Computed values

Q: What does r2SCAN+rVV10 shifted to the HSE06 gap give for MgSe4Sn2 (space group C2, no. 5)?
A: The zero-frequency electronic refractive index is 2.91, the ion-clamped dielectric constant is 8.46, the refractive index at a wavelength of 589 nm is 3.47, the static electronic birefringence is 0.138, the double refraction for 589 nm light is 0.435 and the direct-transition absorption onset at α = 1 × 10⁴ cm⁻¹ is 1.54 eV.

Task: estimate the r2SCAN+U+rVV10 shifted to the HSE06 gap result for Br6CrKV (space group P-31c, no. 163).
Answer: zero-frequency electronic refractive index 1.95, ion-clamped dielectric constant 3.80, refractive index at a wavelength of 589 nm 1.39, static electronic birefringence 0.113, double refraction for 589 nm light 0.532 and direct-transition absorption onset at α = 1 × 10⁴ cm⁻¹ 1.83 eV

Q: What does r2SCAN shifted to the HSE06 gap give for CrS2Tl (space group P21/m, no. 11)?
A: The zero-frequency electronic refractive index is 3.15, the ion-clamped dielectric constant is 9.91, the refractive index at a wavelength of 589 nm is 3.96, the static electronic birefringence is 0.156, the double refraction for 589 nm light is 0.202 and the direct-transition absorption onset at α = 1 × 10⁴ cm⁻¹ is 1.53 eV.

Task: estimate the r2SCAN+rVV10 shifted to the HSE06 gap result for Cs2ZrBr5Cl (space group I4mm).
Answer: zero-frequency electronic refractive index 1.89, ion-clamped dielectric constant 3.57, refractive index at a wavelength of 589 nm 1.95, static electronic birefringence 0.024, double refraction for 589 nm light 0.031 and reciprocal dispersive power 19

Task: estimate the r2SCAN+rVV10 shifted to the HSE06 gap result for As2CaMgSn (space group Cmc21, no. 36).
Answer: zero-frequency electronic refractive index 3.27, ion-clamped dielectric constant 10.7, refractive index at a wavelength of 589 nm 4.01, static electronic birefringence 0.086, double refraction for 589 nm light 0.319 and direct-transition absorption onset at α = 1 × 10⁴ cm⁻¹ 1.44 eV

Task: estimate the r2SCAN+rVV10 shifted to the HSE06 gap result for C11H10O4 (space group P-1, no. 2).
Answer: zero-frequency electronic refractive index 1.76, ion-clamped dielectric constant 3.10, refractive index at a wavelength of 589 nm 1.82, static electronic birefringence 0.193, double refraction for 589 nm light 0.236 and reciprocal dispersive power 16

Task: estimate the r2SCAN+rVV10 shifted to the HSE06 gap result for Cl4KOV (space group C2, no. 5).
Answer: zero-frequency electronic refractive index 2.03, ion-clamped dielectric constant 4.11, refractive index at a wavelength of 589 nm 2.20, static electronic birefringence 0.215, double refraction for 589 nm light 0.411 and direct-transition absorption onset at α = 1 × 10⁴ cm⁻¹ 2.58 eV

Task: estimate the r2SCAN shifted to the HSE06 gap result for sodalite-type Al3ClLi4O12Si3.
Answer: zero-frequency electronic refractive index 1.53, ion-clamped dielectric constant 2.34, refractive index at a wavelength of 589 nm 1.54, reciprocal dispersive power 70, direct-transition absorption onset at α = 1 × 10⁴ cm⁻¹ 6.98 eV and theoretical absorption threshold measured from the band-gap energy 0.04 eV

Q: What does r2SCAN+U+rVV10 shifted to the HSE06 gap give for Cl6CrTlY (space group C2, no. 5)?
A: The zero-frequency electronic refractive index is 1.76, the ion-clamped dielectric constant is 3.08, the refractive index at a wavelength of 589 nm is 1.79, the static electronic birefringence is 0.027, the double refraction for 589 nm light is 0.029 and the reciprocal dispersive power is 35.

Task: estimate the r2SCAN shifted to the HSE06 gap + spin-orbit coupling result for I3K2Na (space group Immm, no. 71).
Answer: zero-frequency electronic refractive index 1.76, ion-clamped dielectric constant 3.11, refractive index at a wavelength of 589 nm 1.81, static electronic birefringence 0.002, double refraction for 589 nm light 0.002 and reciprocal dispersive power 25

Task: estimate the r2SCAN shifted to the HSE06 gap result for Br2ClLi6N (space group I4/m, no. 87).
Answer: zero-frequency electronic refractive index 1.84, ion-clamped dielectric constant 3.40, refractive index at a wavelength of 589 nm 1.90, static electronic birefringence 0.002, double refraction for 589 nm light 0.006 and reciprocal dispersive power 20

Task: estimate the r2SCAN+rVV10 shifted to the HSE06 gap result for B2Ba3Se6 (space group C2/m, no. 12).
Answer: zero-frequency electronic refractive index 2.28, ion-clamped dielectric constant 5.20, refractive index at a wavelength of 589 nm 2.43, static electronic birefringence 0.288, double refraction for 589 nm light 0.386 and direct-transition absorption onset at α = 1 × 10⁴ cm⁻¹ 2.70 eV

Q: What does r2SCAN+rVV10 shifted to the HSE06 gap give for C13H13O5PW (space group P-1)?
A: The zero-frequency electronic refractive index is 1.96, the ion-clamped dielectric constant is 3.85, the refractive index at a wavelength of 589 nm is 2.06, the static electronic birefringence is 0.087, the double refraction for 589 nm light is 0.120 and the reciprocal dispersive power is 12.

Q: What does r2SCAN shifted to the HSE06 gap give for CuF6InTl (space group Imma, no. 74)?
A: The zero-frequency electronic refractive index is 1.52, the ion-clamped dielectric constant is 2.31, the refractive index at a wavelength of 589 nm is 1.53, the static electronic birefringence is 0.039, the double refraction for 589 nm light is 0.042 and the reciprocal dispersive power is 53.

Task: estimate the r2SCAN shifted to the HSE06 gap result for Li8Sb2Po (space group Immm).
Answer: zero-frequency electronic refractive index 2.79, ion-clamped dielectric constant 7.81, refractive index at a wavelength of 589 nm 3.27, static electronic birefringence 0.083, double refraction for 589 nm light 0.265 and direct-transition absorption onset at α = 1 × 10⁴ cm⁻¹ 1.98 eV

Task: estimate the r2SCAN shifted to the HSE06 gap result for NpO6PaTl (space group Imma, no. 74).
Answer: zero-frequency electronic refractive index 2.02, ion-clamped dielectric constant 4.09, refractive index at a wavelength of 589 nm 2.08, static electronic birefringence 0.035, double refraction for 589 nm light 0.042 and reciprocal dispersive power 23